Computed values

Formula; Symmetry; Theory; Result
tetragonal KNi2S2; I4/mmm; r²SCAN; average nickel spin moment with its induced spin polarisation included 1.39 μ_B
monoclinic CsH5I2O6F4; P2_1/c; r²SCAN; "Pugh ratio (K/G) 1.81; speed of sound (longitudinal) 2.97 km s⁻¹; vt 1.67 km s⁻¹; average acoustic velocity 1.86 km s⁻¹; Debye temperature θD 231 K; κL,min 0.61 W m-1 K-1"
orthorhombic Sr4Al3Ge; Pmm2; r²SCAN; "first-neighbor distance r(Al–Al) 2.63 angstrom; distance between the nearest aluminum and germanium atoms 2.67 angstrom; distance between the nearest strontium and aluminum atoms 3.38 angstrom; distance between the nearest strontium and germanium atoms 3.39 angstrom"
FrCuO2; Cmcm; r2SCAN + SOC; "spin splitting ΔEVB 0.00 meV; valence-band spin-splitting coefficient α 0.00 eV Å; conduction-band spin splitting Δc 0.00 meV; spin-splitting parameter α of the conduction band 0.00 eV Å"
triclinic C34H20F4O2; P-1; r2SCAN+rVV10; formation energy per atom -0.1 eV per atom
monoclinic C28H22CuF12N8OP2; C2; r2SCAN+rVV10; mean atoms-in-molecules (AIM) basin volume for F 14.3 Å^3
rhombohedral Ca2BiSb; R3m; r2SCAN+rVV10; computed E_gap 0.0 eV
orthorhombic V5Fe6Sn; Immm; r²SCAN; "maximum ρλ over the transport axes 32.2 ×10⁻¹⁶ Ω m²; spin polarization of the current 24 %"
Sn6NbOF15; Cc; r²SCAN; average volume per atom 18 Å3/atom
tetragonal SrMnAs2; P4/nmm; r²SCAN; max. atomic-sphere spin moment ms 3.88 μ_B
orthorhombic Zr6SnSb; Amm2; r²SCAN; "volume-normalized absorption cross section of a small nanosphere in water (400–700 nm) 14 μm²/μm³; volume-normalized absorption cross section of a small nanosphere in water (700–1350 nm) 4.7 μm²/μm³"
LaMgCu4; F-43m; r²SCAN; "occupation n_5d per La atom 3.0; occupied La 5d band center relative to the Fermi level -2.58 eV; occupation n_4f per La atom 0.2; occupied La 4f band center relative to the Fermi level -1.94 eV; occupation n_3d per Cu atom 9.7; occupied Cu 3d band center relative to the Fermi level -3.10 eV"